F6MoTi in C2/m, monoclinic; HSE06; sizes of the largest moments within atomic spheres (Mo) 1.74 μB; sizes of the largest moments within atomic spheres (Ti) 0.71 μB
CsCuBr3 in C2221; r2SCAN+rVV10; shear modulus 11.7 GPa; Young's modulus 28.9 GPa; Poisson ratio 0.23; density 4.86 g/cm³; hydrostatic bulk modulus 17.9 GPa; universal anisotropy index 0.12
C6H9Br2IN2 in P-1, triclinic; r2SCAN+SOC; r2SCAN gap with the coupling 2.15 eV
CuNi3O4 in Cmmm, orthorhombic; r2SCAN+U; energy above hull 35 meV/atom; density 6.79 g/cm³
NbRu5Ta4 in P4/mmm, tetragonal; r2SCAN; net moment 0.03 μB per atom
Al8Mg3Y in P3m1, trigonal; r2SCAN; interband ε2 (0.5 eV) 199; interband ε2 (0.75 eV) 130; interband ε2 (1 eV) 73; interband ε2 (1.25 eV) 55; interband ε2 (1.5 eV) 44; interband ε2 (2 eV) 28
Cl8Na2Sr3 in C2/m, monoclinic; r2SCAN+rVV10; electron density of states mass 0.45 m_e; effective density of conduction states at 300 K 7.6e+18 per cm³; distance to the next conduction band 0.51 eV; hole mass 4.2 m_e; hole density of states mass 6.7 m_e; effective density of valence states at 300 K 4.4e+20 per cm³
Au2PtSr6 in Pnnm, orthorhombic; r2SCAN; plasma frequency 1.45 eV; rms Fermi velocity 3.08 ×10⁵ m/s; resistivity times mean free path 79.1 ×10⁻¹⁶ Ω m²; lowest plasma frequency 1.29 eV; highest plasma frequency 1.68 eV; resistivity times mean free path along best axis 59.8 ×10⁻¹⁶ Ω m²
Rh3Sb2Sn2 in P2_1/c, monoclinic; r2SCAN; resistivity times mean free path along worst axis 44.1 ×10⁻¹⁶ Ω m²
BiISe2Sn in P2_1/m, monoclinic; r2SCAN+rVV10; electrons per atom (filled shells, Bi 6s) 2.0; band centre from the valence band top (filled shells, Bi 6s) -10.23 eV; electrons per atom (filled shells, Bi 6p) 2.3; electrons per atom (filled shells, Sn 5s) 1.9; band centre from the valence band top (filled shells, Sn 5s) -5.48 eV; electrons per atom (filled shells, Sn 5p) 1.7
Pt2SeTe2 in R-3m, rhombohedral; r2SCAN+rVV10; plasma frequency 3.43 eV; rms Fermi velocity 6.21 ×10⁵ m/s; resistivity times mean free path 27.1 ×10⁻¹⁶ Ω m²; lowest plasma frequency 2.30 eV; highest plasma frequency 3.87 eV; resistivity times mean free path along best axis 21.5 ×10⁻¹⁶ Ω m²
Ge2Pd3Y2 in C2/m, monoclinic; r2SCAN; reflectance (450 nm) 47 %; reflectance (550 nm) 46 %; reflectance (633 nm) 51 %; reflectance (650 nm) 52 %
BiCuHf3 in C2/m, monoclinic; r2SCAN; field gradient Vzz (Cu) -3.33 ×10²¹ V/m²; field gradient's asymmetry (Cu) 0.20; quadrupole coupling size (Cu) 17.7 MHz; highest NQR line (Cu) 8.91 MHz; field gradient Vzz (Bi) -17.4 ×10²¹ V/m²; field gradient's asymmetry (Bi) 0.55
perovskite-type BDyRh3; r2SCAN; permittivity at 633 nm (ε1) 14; permittivity at 633 nm (ε2) 28
Nb2Ga3Al3 in P-4m2; r2SCAN; permittivity at 633 nm (ε1) 18; permittivity at 633 nm (ε2) 23
AlGa2RhSc3Sn2 in Amm2, orthorhombic, 119Sn Mössbauer spectrum; r2SCAN; isomer shift against CaSnO3 or SnO2 (Sn) 1.74 mm/s; quadrupole splitting (Sn) 1.03 mm/s; field gradient Vzz (Sn) -12.2 ×10²¹ V/m²; field gradient's asymmetry (Sn) 0.38
AuC2CuSc4 in P-6m2, hexagonal; r2SCAN; reflectance (450 nm) 56 %; reflectance (550 nm) 52 %; reflectance (633 nm) 49 %; reflectance (650 nm) 48 %
O7P2PtSr in Imma, orthorhombic; r2SCAN; mean Bader charge (Sr) 1.75 e; mean Bader charge (Pt) 0.93 e; mean Bader charge (P) 3.86 e; mean Bader charge (O) -1.49 e
Ba2ThO4 in Pbam; r2SCAN+SOC; valence spin splitting 0.00 meV; valence spin splitting coefficient α 0.00 eV Å; conduction spin splitting 0.00 meV; conduction spin splitting coefficient α 0.00 eV Å
Br3CaFr in Pm-3m, cubic; r2SCAN+rVV10; mean Bader charge (Fr) 0.87 e; mean Bader charge (Ca) 1.55 e; mean Bader charge (Br) -0.81 e
CoNaO6Sr3 in R-3c, rhombohedral; r2SCAN+U; mean Bader charge (Na) 0.85 e; mean Bader charge (Sr) 1.59 e; mean Bader charge (Co) 1.73 e; mean Bader charge (O) -1.22 e
CaFeOS in P6_3mc, hexagonal; r2SCAN; net moment 0.00 μB per atom
Al4CaS7 in Pmn2_1, orthorhombic; r2SCAN; electrons per atom (filled shells, Al 3p) 1.6; electrons per atom (filled shells, S 3p) 4.8; band centre from the valence band top (filled shells, S 3p) -1.79 eV
AlB2Co2 in Cmmm, orthorhombic; r2SCAN (remark: metallic, and in good metals electrons carry most of the heat); bulk over shear modulus 1.93; longitudinal sound speed 7.86 km/s; transverse sound speed 4.35 km/s; mean sound speed 4.85 km/s; Debye temperature 698 K; minimum lattice thermal conductivity 2.2 W/(m K)